Crystal  Symmetry  Case  Functional  Remark  Equilibrium activation energy of diffusion by vacancies, from its most stable site [eV]
silver (Ag)  Fm3̄m, No. 225  Sb impurity  r²SCAN  this method missed its lab check on differences between solutes  1.28
hafnium (Hf)  P6₃/mmc, No. 194  Ga impurity  RPBE on r2SCAN geometries  the same calculation in r2SCAN missed its lab check on differences between solutes  3.02